Calculated properties

| Compound | Symmetry | Case | Method | Result |
|---|---|---|---|---|
| Ba2TiTaO6 | P4/mmm | - | vdW-DF-cx | density of states within about 0.2 eV of the Fermi energy 0.213 states/eV per atom |
| Hf3Ge | Pm-3n | on the lattice of Nb3Ge | PET-OMat-S (machine-learned potential) | longitudinal acoustic velocity (polycrystalline average) 4.536 km s⁻¹; transverse elastic wave velocity in the polycrystal 2.304 km s⁻¹; Debye temperature derived from elastic moduli 297.4 K |
| ZrTiV2O8 | C222 | -1% uniaxial strain along [100] | PET-OMat-S (machine-learned potential) | volume per atom 12 A^3/atom |
| C3Ge3Nb2Si4 | P3m1 | - | PBE+SOC | computed VBM–CBM gap 0.0 eV |